{"formula": "rutile GeO2", "sg": "P42/mnm", "case": "+0.8% uniaxial strain along [100]", "xc": "SevenNet-l3i5 (machine-learned potential)", "lowest optical phonon at the zone centre (negative if imaginary) [cm⁻¹]": 156.9}
{"formula": "ScInAl2N4", "sg": "P3m1", "case": "-2.25% biaxial strain in the (11-20) plane", "xc": "DFT (PBE)", "lowest optical phonon at the zone centre (negative if imaginary) [cm⁻¹]": 82.81, "mean electronic relative permittivity": 5.879, "long-wavelength refractive index (mean over directions)": 2.425}
{"formula": "Li2SrTa2S7", "sg": "I4/mmm", "xc": "DFT (PBE)", "lowest optical phonon at the zone centre (negative if imaginary) [cm⁻¹]": -116.8}
{"formula": "Hg2ZnS3", "sg": "P3m1", "xc": "DFT (PBE)", "lowest optical phonon at the zone centre (negative if imaginary) [cm⁻¹]": 23.21}
{"formula": "AlSnTe₂", "sg": "P4/mmm, no. 123", "xc": "r2SCAN meta-GGA", "lowest optical phonon at the zone centre (negative if imaginary) [cm⁻¹]": -28.78}
{"formula": "WMo₂", "sg": "P3̄m1, no. 164", "xc": "DFT (PBEsol)", "lowest optical phonon at the zone centre (negative if imaginary) [cm⁻¹]": 177.5}
{"formula": "ScAlN₂", "sg": "P4/mmm, no. 123", "case": "biaxial ε_∥ = -0.8%, (110) plane", "xc": "DFT (PBEsol)", "lowest optical phonon at the zone centre (negative if imaginary) [cm⁻¹]": 179.0}
{"formula": "h-TiAl₂", "case": "+2.4% strain applied along the [100] axis", "xc": "PET-OMat-S (machine-learned potential)", "lowest optical phonon at the zone centre (negative if imaginary) [cm⁻¹]": 201.7}
{"formula": "VWO₅", "sg": "Amm2, no. 38", "xc": "CHGNet 0.3.0 (machine-learned potential)", "lowest optical phonon at the zone centre (negative if imaginary) [cm⁻¹]": -353.3}
{"formula": "Gd₂CuS₄", "sg": "I4/mmm, no. 139", "xc": "SevenNet-0 (machine-learned potential)", "lowest optical phonon at the zone centre (negative if imaginary) [cm⁻¹]": -108.0}
{"formula": "Hf₂SnGeO₈", "sg": "Cm, no. 8", "xc": "SevenNet-0 (machine-learned potential)", "lowest optical phonon at the zone centre (negative if imaginary) [cm⁻¹]": -41.08}
{"formula": "IrIn", "sg": "Pm3̄m, no. 221", "case": "biaxial ε_∥ = +1%, (001) plane", "xc": "PET-OMat-S (machine-learned potential)", "lowest optical phonon at the zone centre (negative if imaginary) [cm⁻¹]": 149.0}
{"formula": "WO3", "sg": "Pm-3m", "case": "+1.5% biaxial strain in the (110) plane", "xc": "rVV10", "lowest optical phonon at the zone centre (negative if imaginary) [cm⁻¹]": -325.2}
{"formula": "GaVCGe", "sg": "P3m1, no. 156", "xc": "PET-OMat-S (machine-learned potential)", "lowest optical phonon at the zone centre (negative if imaginary) [cm⁻¹]": -70.06}
{"formula": "PtS₂", "case": "two-dimensional structure", "xc": "DFT (PBE)", "lowest optical phonon at the zone centre (negative if imaginary) [cm⁻¹]": 286.4}
{"formula": "SiGe", "sg": "R-3m", "case": "-1% biaxial strain in the (0001) plane", "xc": "GFN1-xTB (tight binding)", "lowest optical phonon at the zone centre (negative if imaginary) [cm⁻¹]": 68.60}